{"compound": "B2 TiRu (1 1 0) surface", "space_group": "Pm-3m, No. 221", "system": "film thickness 6.5 Å", "method": "GGA-PBE", "workfunction [eV]": 4.57}
{"compound": "CoNiSi4", "space_group": "C2/m", "system": "(110) surface, 10.8 Å film", "method": "GGA-PBEsol", "⟨d_NN⟩ [Å]": 2.275, "film thickness (nucleus to nucleus) [Å]": 10.26, "closest atom–atom distance [Å]": 2.226}